In-Ga-Zn oxide (amorphous, 2:1:1 metal atomic ratio), O atom (neighbours Ga at 1.89 Å (which has 5 O), Zn at 2.10 Å (5 O), In at 2.16 Å (5 O), In at 2.37 Å (6 O)), defect-free, quenched sample 5, 1 eV broadening, energy scale calibrated to ZnO's measured peak by r2SCAN with half a core hole (remark: not checked against measurements; a learned potential made the glass) → O K-edge absorption cross section at the 1st of 3 peaks 0.85 Mb, cross section at the 2nd of 3 maxima in the O K-edge NEXAFS 0.93 Mb, peak absorption cross section σ_peak at the oxygen K edge (3rd peak out of 3) 0.94 Mb
In-Ga-Zn oxide (amorphous, 1:3:2 metal atomic ratio), O atom (neighbours Ga at 1.87 Å (which has 4 O), Zn at 2.02 Å (5 O), Zn at 2.04 Å (4 O)), defect-free, quenched sample 7, 1 eV broadening, energy scale calibrated to ZnO's measured peak by LAK with a full core hole on r2SCAN geometries (remark: not checked against measurements; a learned potential made the glass) → O K-edge absorption cross section at the 1st of 6 peaks 1.28 Mb, cross section at the 2nd of 6 maxima in the O K-edge NEXAFS 0.69 Mb, peak absorption cross section σ_peak at the oxygen K edge (3rd peak out of 6) 0.57 Mb, photoabsorption cross-section σ at O K-edge peak 4 of 6 0.54 Mb, photoabsorption cross-section σ at O K-edge peak 5 of 6 0.44 Mb, photoabsorption cross-section σ at O K-edge peak 6 of 6 0.44 Mb
low-density amorphous structure of InGaZnO4 at 4.75 grams per cubic centimetre, O atom (neighbours In at 2.01 Å (which has 5 O), In at 2.09 Å (6 O), In at 2.11 Å (6 O)), defect-free, quenched sample 6, 1 eV broadening, energy scale calibrated to ZnO's measured peak by r2SCAN with a full core hole (remark: not checked against measurements; a learned potential made the glass) → O K-edge absorption cross section at the 1st of 2 peaks 1.09 Mb, cross section at the 2nd of 2 maxima in the O K-edge NEXAFS 0.66 Mb
amorphous In-Zn-O with In:Zn = 1:5, O atom (of a hydroxyl; neighbours Zn at 1.94 Å (which has 4 O), Zn at 1.97 Å (4 O), Zn at 2.40 Å (4 O); H at 1.014 Å; 1.01 Å from the defect) at interstitial H (charge +1; as a hydroxyl; nearest metals Zn at 2.3 Å, Zn at 2.4 Å, Zn at 2.5 Å, Zn at 2.6 Å and Zn at 3.1 Å), 1 eV broadening, energy scale calibrated to ZnO's measured peak by r2SCAN with a full core hole (remark: not checked against measurements; a learned potential made the glass) → O K-edge absorption cross section at the 1st of 2 peaks 0.88 Mb, cross section at the 2nd of 2 maxima in the O K-edge NEXAFS 1.47 Mb
amorphous Ga2O3, O atom (neighbours Ga at 1.83 Å (which has 4 O), Ga at 1.85 Å (4 O), Ga at 1.85 Å (4 O)), defect-free, quenched sample 8, 1 eV broadening, energy scale calibrated to ZnO's measured peak by LAK with a full core hole on r2SCAN geometries (remark: not checked against measurements; a learned potential made the glass) → O K-edge absorption cross section at the 1st of 2 peaks 1.25 Mb, cross section at the 2nd of 2 maxima in the O K-edge NEXAFS 1.10 Mb
amorphous In-Zn-O with In:Zn = 2:1, O atom (neighbours Zn at 2.01 Å (which has 4 O), In at 2.03 Å (4 O), In at 2.17 Å (6 O), In at 2.23 Å (6 O); 3.92 Å from the defect) at an O vacancy (charge +2; the missing O was bonded to 3 In and 1 Zn; nearest metals In at 2.3 Å, Zn at 2.4 Å, In at 2.7 Å, In at 2.8 Å and In at 3.0 Å), 1 eV broadening, energy scale calibrated to ZnO's measured peak by LAK with a full core hole on r2SCAN geometries (remark: not checked against measurements; a learned potential made the glass; includes a lasting rearrangement of the glass) → O K-edge absorption cross section at the 1st of 3 peaks 0.98 Mb, cross section at the 2nd of 3 maxima in the O K-edge NEXAFS 0.81 Mb, peak absorption cross section σ_peak at the oxygen K edge (3rd peak out of 3) 0.60 Mb
amorphous Ga-Zn oxide (Ga:Zn = 2:1), O atom (neighbours Ga at 1.87 Å (which has 4 O), Ga at 1.90 Å (4 O), Ga at 1.91 Å (4 O); 2.51 Å from the defect) at an O vacancy (charge 0; the missing O was bonded to 2 Ga and 1 Zn; nearest metals Ga at 1.6 Å, Zn at 1.8 Å, Ga at 2.3 Å, Ga at 2.5 Å and Zn at 3.4 Å), 1 eV broadening, energy scale calibrated to ZnO's measured peak by r2SCAN with a full core hole (remark: not checked against measurements; a learned potential made the glass) → O K-edge absorption cross section at the 1st of 2 peaks 1.52 Mb, cross section at the 2nd of 2 maxima in the O K-edge NEXAFS 0.99 Mb
amorphous In-Zn-O with In:Zn = 1:2, O atom (of a hydroxyl; neighbours Zn at 1.95 Å (which has 4 O), Zn at 1.97 Å (4 O), Zn at 2.03 Å (4 O); H at 1.028 Å; 1.03 Å from the defect) at interstitial H (charge +1; as a hydroxyl; nearest metals Zn at 2.3 Å, Zn at 2.4 Å, Zn at 2.6 Å, Zn at 2.6 Å and Zn at 2.6 Å), 1 eV broadening, energy scale calibrated to ZnO's measured peak by r2SCAN with half a core hole (remark: not checked against measurements; a learned potential made the glass) → O K-edge absorption cross section at the 1st of 2 peaks 1.02 Mb, cross section at the 2nd of 2 maxima in the O K-edge NEXAFS 1.28 Mb
In-Ga-Zn oxide (amorphous, 5:1:3 metal atomic ratio), O atom (neighbours Ga at 1.82 Å (which has 4 O), Zn at 1.94 Å (4 O), Zn at 2.10 Å (5 O)), defect-free, quenched sample 5, 1 eV broadening, energy scale calibrated to ZnO's measured peak by r2SCAN with half a core hole (remark: not checked against measurements; a learned potential made the glass) → O K-edge absorption cross section at the 1st of 3 peaks 1.12 Mb, cross section at the 2nd of 3 maxima in the O K-edge NEXAFS 1.02 Mb, peak absorption cross section σ_peak at the oxygen K edge (3rd peak out of 3) 0.97 Mb
In-Ga-Zn oxide (amorphous, 1:4:1 metal atomic ratio), O atom (neighbours Ga at 1.91 Å (which has 5 O), In at 2.06 Å (5 O), In at 2.16 Å (6 O)), defect-free, quenched sample 3, 1 eV broadening, energy scale calibrated to ZnO's measured peak by LAK with a full core hole on r2SCAN geometries (remark: not checked against measurements; a learned potential made the glass) → O K-edge absorption cross section at the 1st of 2 peaks 0.85 Mb, cross section at the 2nd of 2 maxima in the O K-edge NEXAFS 0.87 Mb
amorphous In-Ga oxide (In:Ga = 2:1), O atom (of a hydroxyl; neighbours In at 2.18 Å (which has 6 O), Ga at 2.24 Å (6 O), In at 2.25 Å (6 O); H at 0.979 Å; 0.98 Å from the defect) at interstitial H (charge +1; as a hydroxyl; nearest metals Ga at 2.6 Å, In at 2.7 Å, In at 2.8 Å, In at 2.8 Å and Ga at 3.1 Å), 1 eV broadening, energy scale calibrated to ZnO's measured peak by LAK with a full core hole on r2SCAN geometries (remark: not checked against measurements; a learned potential made the glass) → σ_abs at the only O K-edge peak 1.46 Mb
amorphous Ga-Zn-O with Ga:Zn = 1:1, O atom (neighbours Ga at 1.87 Å (which has 4 O), Ga at 1.88 Å (4 O), Zn at 1.99 Å (4 O)), defect-free, quenched sample 6, 1 eV broadening, energy scale calibrated to ZnO's measured peak by r2SCAN with half a core hole (remark: not checked against measurements; a learned potential made the glass) → O K-edge absorption cross section at the 1st of 3 peaks 0.96 Mb, cross section at the 2nd of 3 maxima in the O K-edge NEXAFS 1.26 Mb, peak absorption cross section σ_peak at the oxygen K edge (3rd peak out of 3) 0.45 Mb
In-Ga-Zn oxide (amorphous, 2:1:3 metal atomic ratio), O atom (neighbours Ga at 1.78 Å (which has 4 O), Zn at 1.88 Å (4 O), Zn at 1.97 Å (4 O)), defect-free, quenched sample 7, 1 eV broadening, energy scale calibrated to ZnO's measured peak by r2SCAN with half a core hole (remark: not checked against measurements; a learned potential made the glass) → O K-edge absorption cross section at the 1st of 2 peaks 1.05 Mb, cross section at the 2nd of 2 maxima in the O K-edge NEXAFS 1.08 Mb
amorphous Ga-Zn oxide (Ga:Zn = 1:5), O atom (neighbours Ga at 1.93 Å (which has 4 O), Zn at 1.99 Å (4 O), Zn at 2.06 Å (5 O), Zn at 2.16 Å (4 O)), defect-free, quenched sample 6, 1 eV broadening, energy scale calibrated to ZnO's measured peak by LAK with a full core hole on r2SCAN geometries (remark: not checked against measurements; a learned potential made the glass) → σ_abs at the only O K-edge peak 1.47 Mb
In-Ga-Zn oxide (amorphous, 5:1:6 metal atomic ratio), O atom (neighbours Zn at 1.96 Å (which has 4 O), Zn at 2.00 Å (4 O), In at 2.14 Å (5 O), In at 2.35 Å (6 O)), defect-free, quenched sample 5, 1 eV broadening, energy scale calibrated to ZnO's measured peak by r2SCAN with a full core hole (remark: not checked against measurements; a learned potential made the glass) → O K-edge absorption cross section at the 1st of 2 peaks 0.97 Mb, cross section at the 2nd of 2 maxima in the O K-edge NEXAFS 0.97 Mb
In-Ga-Zn oxide (amorphous, 10:1:1 metal atomic ratio), O atom (neighbours In at 2.05 Å (which has 5 O), In at 2.10 Å (5 O), In at 2.11 Å (6 O)), defect-free, quenched sample 5, 1 eV broadening, energy scale calibrated to ZnO's measured peak by r2SCAN with a full core hole (remark: not checked against measurements; a learned potential made the glass) → O K-edge absorption cross section at the 1st of 3 peaks 0.88 Mb, cross section at the 2nd of 3 maxima in the O K-edge NEXAFS 0.76 Mb, peak absorption cross section σ_peak at the oxygen K edge (3rd peak out of 3) 0.59 Mb
In-Ga-Zn oxide (amorphous, 1:3:6 metal atomic ratio), O atom (of a hydroxyl; neighbours Ga at 1.96 Å (which has 5 O), Zn at 2.00 Å (4 O); H at 0.976 Å; 0.98 Å from the defect) at interstitial H (charge +1; as a hydroxyl; nearest metals Ga at 2.4 Å, Zn at 2.6 Å, Zn at 2.6 Å, Ga at 2.8 Å and Zn at 3.1 Å), 1 eV broadening, energy scale calibrated to ZnO's measured peak by r2SCAN with a full core hole (remark: not checked against measurements; a learned potential made the glass) → O K-edge absorption cross section at the 1st of 3 peaks 1.25 Mb, cross section at the 2nd of 3 maxima in the O K-edge NEXAFS 1.27 Mb, peak absorption cross section σ_peak at the oxygen K edge (3rd peak out of 3) 0.52 Mb
amorphous Ga-Zn-O with Ga:Zn = 1:2, O atom (neighbours Zn at 1.81 Å (which has 3 O), Ga at 1.86 Å (4 O), Zn at 1.99 Å (4 O); 2.44 Å from the defect) at an O vacancy (charge +2; the missing O was bonded to 1 Ga and 3 Zn; nearest metals Ga at 2.1 Å, Zn at 2.4 Å, Zn at 2.4 Å, Zn at 2.6 Å and Zn at 3.3 Å), 1 eV broadening, energy scale calibrated to ZnO's measured peak by r2SCAN with half a core hole (remark: not checked against measurements; a learned potential made the glass; includes a lasting rearrangement of the glass) → O K-edge absorption cross section at the 1st of 3 peaks 1.04 Mb, cross section at the 2nd of 3 maxima in the O K-edge NEXAFS 0.54 Mb, peak absorption cross section σ_peak at the oxygen K edge (3rd peak out of 3) 0.39 Mb
amorphous Ga-Zn-O with Ga:Zn = 5:1, O atom (neighbours Ga at 1.80 Å (which has 4 O), Ga at 1.86 Å (6 O), Ga at 2.33 Å (5 O); 3.69 Å from the defect) at an O vacancy (charge 0; the missing O was bonded to 3 Ga; nearest metals Ga at 1.3 Å, Ga at 1.4 Å, Ga at 3.0 Å, Ga at 3.2 Å and Ga at 3.5 Å), 1 eV broadening, energy scale calibrated to ZnO's measured peak by r2SCAN with half a core hole (remark: not checked against measurements; a learned potential made the glass; includes a lasting rearrangement of the glass) → O K-edge absorption cross section at the 1st of 2 peaks 0.97 Mb, cross section at the 2nd of 2 maxima in the O K-edge NEXAFS 1.00 Mb
amorphous In-Zn-O with In:Zn = 5:1, O atom (neighbours In at 2.05 Å (which has 5 O), In at 2.06 Å (5 O), In at 2.13 Å (6 O)), defect-free, quenched sample 3, 1 eV broadening, energy scale calibrated to ZnO's measured peak by r2SCAN with half a core hole (remark: not checked against measurements; a learned potential made the glass) → O K-edge absorption cross section at the 1st of 3 peaks 1.01 Mb, cross section at the 2nd of 3 maxima in the O K-edge NEXAFS 0.83 Mb, peak absorption cross section σ_peak at the oxygen K edge (3rd peak out of 3) 0.67 Mb
amorphous In-Ga-O with In:Ga = 1:2, O atom (neighbours Ga at 1.88 Å (which has 4 O), Ga at 1.93 Å (4 O), In at 2.12 Å (6 O); 2.1 Å from the defect) at an O vacancy (charge +2; the missing O was bonded to 3 In and 1 Ga; nearest metals Ga at 2.3 Å, In at 2.3 Å, In at 2.4 Å, In at 2.7 Å and Ga at 2.9 Å), 1 eV broadening, energy scale calibrated to ZnO's measured peak by r2SCAN with half a core hole (remark: not checked against measurements; a learned potential made the glass) → O K-edge absorption cross section at the 1st of 2 peaks 1.19 Mb, cross section at the 2nd of 2 maxima in the O K-edge NEXAFS 0.99 Mb
amorphous In-Zn-O with In:Zn = 1:3, O atom (neighbours Zn at 1.95 Å (which has 4 O), In at 2.09 Å (5 O), In at 2.16 Å (6 O), In at 2.32 Å (6 O)), defect-free, quenched sample 7, 1 eV broadening, energy scale calibrated to ZnO's measured peak by r2SCAN with half a core hole (remark: not checked against measurements; a learned potential made the glass) → O K-edge absorption cross section at the 1st of 3 peaks 0.87 Mb, cross section at the 2nd of 3 maxima in the O K-edge NEXAFS 0.82 Mb, peak absorption cross section σ_peak at the oxygen K edge (3rd peak out of 3) 1.01 Mb
In-Ga-Zn oxide (amorphous, 3:2:1 metal atomic ratio), O atom (neighbours Ga at 1.81 Å (which has 4 O), Ga at 1.85 Å (4 O), Zn at 1.96 Å (4 O)), defect-free, quenched sample 7, 1 eV broadening, energy scale calibrated to ZnO's measured peak by r2SCAN with a full core hole (remark: not checked against measurements; a learned potential made the glass) → O K-edge absorption cross section at the 1st of 2 peaks 1.15 Mb, cross section at the 2nd of 2 maxima in the O K-edge NEXAFS 0.36 Mb
amorphous In-Zn-O with In:Zn = 1:1, O atom (of a hydroxyl; neighbours Zn at 2.06 Å (which has 5 O), Zn at 2.14 Å (6 O), In at 2.18 Å (6 O); H at 0.972 Å; 0.97 Å from the defect) at interstitial H (charge +1; as a hydroxyl; nearest metals Zn at 2.5 Å, Zn at 2.5 Å, Zn at 2.5 Å, In at 2.7 Å and In at 2.8 Å), 1 eV broadening, energy scale calibrated to ZnO's measured peak by r2SCAN with half a core hole (remark: not checked against measurements; a learned potential made the glass; includes a lasting rearrangement of the glass) → O K-edge absorption cross section at the 1st of 2 peaks 1.22 Mb, cross section at the 2nd of 2 maxima in the O K-edge NEXAFS 1.10 Mb